HSE06 gives rhombohedral Ba4AsTe2Br (R-3m) a calculated Eg of 0.8 eV. evGW0 predicts that B1 rubidium fluoride has a calculated Eg of 10.4 eV. Experimentally, RbF (Fm-3m) has a band gap of 10.3 eV (rock salt, mostly low-temperature values). r2SCAN+D4 gives monoclinic Bi2SeS2(2 0 1) (P2_1/m) (remark: perhaps lowered by a distortion) a specific surface energy of 0.3 J/m². r2SCAN+rVV10 predicts that rhombohedral Tl2CaTe2 (R-3m) has a mean atomic volume of 34 Å³ per atom.